{"formula": "Al(100)/HfS2 monolayer", "xc": "r2SCAN+rVV10 with HSE06 band edges", "remark": "this method failed a lab check: a barrier's change between two contacts, against spectra", "electron barrier [eV]": 0.309, "hole barrier [eV]": 1.744}
{"formula": "Er3Si5/Si(110) interface, with segregated Ge", "xc": "r2SCAN with HSE06 band edges", "remark": "this method failed its lab check; 4f levels left out", "electron barrier [eV]": 0.65, "hole barrier [eV]": 0.47}
{"formula": "NbSe2/PdSe2 monolayer", "xc": "r2SCAN+rVV10 with HSE06 band edges", "remark": "this method failed a lab check: a barrier's change between two contacts, against spectra", "electron barrier [eV]": 1.679, "hole barrier [eV]": 0.566}
{"formula": "Al(001)–CaF2(111) (fluorite structure) interface", "xc": "r2SCAN+rVV10 with HSE06 band edges", "electron barrier [eV]": 3.30}
{"formula": "WRh3/GaP(001) interface", "xc": "r2SCAN with HSE06 band edges", "remark": "this method failed its lab check", "electron barrier [eV]": 1.25, "hole barrier [eV]": 0.99}
{"formula": "hexagonal MnAs(10-10) on top of cubic MgO(100)", "xc": "r2SCAN+rVV10 with HSE06 band edges", "remark": "this method failed a lab check: a barrier's change between two metals on one substrate", "electron barrier [eV]": 4.85, "hole barrier [eV]": 1.84}
{"formula": "CoAl(110)–AlN(11−20) (wurtzite structure) interface", "xc": "r2SCAN+rVV10 with HSE06 band edges", "electron barrier [eV]": 2.67}
{"formula": "WC/O-terminated diamond(110) interface", "xc": "r2SCAN with HSE06 band edges", "remark": "this method failed its lab check", "electron barrier [eV]": 3.02, "hole barrier [eV]": 2.27}
{"formula": "Nb4N5/6H-SiC(000-1) interface", "xc": "r2SCAN with HSE06 band edges", "remark": "this method failed its lab check", "electron barrier [eV]": 1.72, "hole barrier [eV]": 1.19}
{"formula": "orthorhombic Co2Si(001) on top of trigonal GeO2(10-10)", "xc": "r2SCAN+rVV10 with HSE06 band edges", "remark": "this method failed a lab check: a barrier's change between two metals on one substrate", "electron barrier [eV]": 1.31, "hole barrier [eV]": 4.12}
{"formula": "BaGe6/ZnO(000-1) interface", "xc": "r2SCAN with HSE06 band edges", "remark": "this method failed its lab check", "electron barrier [eV]": 0.02, "hole barrier [eV]": 2.48}
{"formula": "cubic Ag(100) on top of tetragonal Si3Ge(210) [diamond structure (310)]", "xc": "r2SCAN+rVV10 with HSE06 band edges", "remark": "this method failed a lab check: a barrier's change between two metals on one substrate", "electron barrier [eV]": 0.57, "hole barrier [eV]": 0.25}
{"formula": "monolayer WSSe (Se side down) on RhTe2", "xc": "r2SCAN+rVV10 with HSE06 band edges", "remark": "this method failed a lab check: a barrier's change between two contacts, against spectra", "electron barrier [eV]": 1.473, "hole barrier [eV]": 0.457}
{"formula": "Cr(110)–YAlO3(100) (orthorhombic perovskite structure) interface", "xc": "r2SCAN+rVV10 with HSE06 band edges", "electron barrier [eV]": 2.55}
{"formula": "cubic NbO(110) on top of tetragonal CuGaSe2(101)", "xc": "r2SCAN+rVV10 with HSE06 band edges", "remark": "this method failed a lab check: a barrier's change between two metals on one substrate", "electron barrier [eV]": 0.49, "hole barrier [eV]": 0.88}
{"formula": "Sr on InGaAs2(110)", "xc": "r2SCAN with HSE06 band edges", "remark": "this method failed a lab check: a barrier's change between two contacts on one III–V crystal; this method failed a lab check: a barrier's change between two nitrides or other such compounds on Si or Ge", "electron barrier [eV]": -0.22, "hole barrier [eV]": 0.74}
{"formula": "monolayer MoSSe (S side down) on PdTe2", "xc": "r2SCAN+rVV10 with HSE06 band edges", "remark": "this method failed a lab check: a barrier's change between two contacts, against spectra", "electron barrier [eV]": 0.501, "hole barrier [eV]": 1.446}
{"formula": "P63/mcm Ti5Si3(10-11) on R-3m CuRhO2(10-14)", "xc": "r2SCAN+rVV10 with HSE06 band edges", "remark": "this method failed a lab check: a barrier's change between two metals on one substrate", "electron barrier [eV]": 0.77, "hole barrier [eV]": 1.52}
{"formula": "P63/mmc Zr(0001) on Cmm2 V2MoO8(010)", "xc": "r2SCAN+rVV10 with HSE06 band edges", "remark": "this method failed a lab check: a barrier's change between two metals on one substrate", "electron barrier [eV]": -0.18, "hole barrier [eV]": 2.13}
{"formula": "Eu/AlGaSb2(110) interface", "xc": "r2SCAN with HSE06 band edges", "remark": "this method failed a lab check: a barrier's change between two contacts on one III–V crystal; this method failed a lab check: a barrier's change between two nitrides or other such compounds on Si or Ge", "electron barrier [eV]": 0.26, "hole barrier [eV]": 0.59}
{"formula": "Hf2Pd on AlGaN2(0001)", "xc": "r2SCAN with HSE06 band edges", "remark": "this method failed its lab check", "electron barrier [eV]": 1.36, "hole barrier [eV]": 2.82}
{"formula": "LaPd3/AlP(110) interface", "xc": "r2SCAN with HSE06 band edges", "remark": "this method failed its lab check", "electron barrier [eV]": 0.76, "hole barrier [eV]": 1.50}
{"formula": "Pd2Ge/diamond(111) interface", "xc": "r2SCAN with HSE06 band edges", "remark": "this method failed its lab check", "electron barrier [eV]": 4.13, "hole barrier [eV]": 1.17}
{"formula": "α-FeSi2/Si(001) interface, with segregated Pt", "xc": "r2SCAN with HSE06 band edges", "remark": "this method failed its lab check", "electron barrier [eV]": 0.80, "hole barrier [eV]": 0.32}